Simulation summary

DFT-PBEsol predicts that C solute at the fcc Ir Σ7 (321)[-111] STGB (1.21 solute atoms per nm²) (remark: the same calculation in r2SCAN missed its lab check) has a most negative segregation energy among the sites, from the most stable site in bulk Ir (negative = attractive) of -1.38 eV. B2GP-PLYP-D3(BJ)//ωB97X-D3(BJ) predicts that the gas-phase dissociative electron attachment e⁻ + nBuOH → nBu⁻ + OH (parent molecule: 1-butanol) (remark: not checked against measurements) has a thermochemical threshold Eth(0 K) of 3.99 eV. G0W0@r2SCAN + r2SCAN relaxation energies predicts that boron at an interstitial site in ordered Sc0.125Al0.875N (Cm) (an ordered alloy) (remark: a lower state may be missing; the host's gap may be too narrow; not converged with the cell's size; not checked against measurements) has a (+/2+) double donor level above the valence band of 3.28 eV. HSE06-D3//r2SCAN+rVV10 gives atomic Cl adsorbed on hydroxylated monoclinic ZrO2(-111), with 2.3 terminal OH, 2.3 bridging OH and 2.3 H2O per nm² (coverage 0.75 per nm²) (remark: not checked against measurements) an adsorption energy, defined as E(adsorbate/surface) − E(surface) − E(free adsorbate) of -1.30 eV and an adsorption energy E_ads, with ½ E(Cl2) as the adsorbate reference of 0.01 eV.